We ran PBEsol on the (010) surface of RuVO4 [Cmmm] (13.1 Å film) and found that its density of states within about 0.2 eV of the Fermi energy is 0.674 states/eV per atom.
When the (10-10) facet of Zr2InC MAX phase (14.4 Å thick) is calculated with PBEsol, the density of states within about 0.2 eV of the Fermi energy is 0.537 states/eV per atom.
We ran PBEsol on the (101) facet of BaCo2As2 [I4/mmm, No. 139] (7.4 Å thick) and found that its density of states within about 0.2 eV of the Fermi energy is 0.566 states/eV per atom and its largest local spin magnetic moment μ_spin is 0.000 Bohr magnetons.
We ran PBEsol on the (001) facet of Pd2Ni3 [Immm, No. 71] (20.3 Å thick) and found that its density of states within about 0.2 eV of the Fermi energy is 1.767 states/eV per atom, its spin polarization near the Fermi level is -80.82 % and its largest local spin magnetic moment μ_spin is 0.808 Bohr magnetons.
We ran r²SCAN on the (100) surface of Cu3Al [Pmmn] (4.2 Å film) and found that its density of states within about 0.2 eV of the Fermi energy is 0.418 states/eV per atom.
We ran PBE+D3(BJ) on BaMg2Tl [Fm-3m] (remark: doubtful) and found that its density of states within about 0.2 eV of the Fermi energy is 0.345 states/eV per atom.
When the (11-20) surface of ScVC2 [R-3m] (7.7 Å film) is calculated with PBE, the density of states within about 0.2 eV of the Fermi energy is 0.409 states/eV per atom.
When RuFeBr6 [R3, No. 146] is calculated with rev-vdW-DF2 (remark: doubtful), the density of states within about 0.2 eV of the Fermi energy is 1.170 states/eV per atom, the spin polarization near the Fermi level is 6.27 % and the largest local spin magnetic moment μ_spin is 3.521 Bohr magnetons.
When the (110) facet of NbRu2Ti [Fm-3m, No. 225] (6.6 Å thick) is calculated with r²SCAN (remark: doubtful), the density of states within about 0.2 eV of the Fermi energy is 0.669 states/eV per atom.
When the (11-20) facet of PtSeTe [P3m1, No. 156] (9.8 Å thick) is calculated with LDA, the density of states within about 0.2 eV of the Fermi energy is 0.297 states/eV per atom.
When the (110) facet of TiCo2Al [P4/mmm, No. 123] (4.1 Å thick) is calculated with vdW-DF-cx, the density of states within about 0.2 eV of the Fermi energy is 0.842 states/eV per atom.
When the (100) facet of B3N2As [C2/m, No. 12] (10.8 Å thick) is calculated with LDA, the density of states within about 0.2 eV of the Fermi energy is 0.112 states/eV per atom.